* Sc3AlN4 [I4/mmm], -0.5% biaxial strain in the (001) plane: PET-MAD-S 1.6 (machine-learned potential) wavenumber of the lowest-lying optical phonon at the Brillouin zone centre (negative if imaginary) 110.1 1/cm
* Hf1 Si2 [I4/mmm]: PET-OMAD-S (machine-learned potential) wavenumber of the lowest-lying optical phonon at the Brillouin zone centre (negative if imaginary) 183.6 1/cm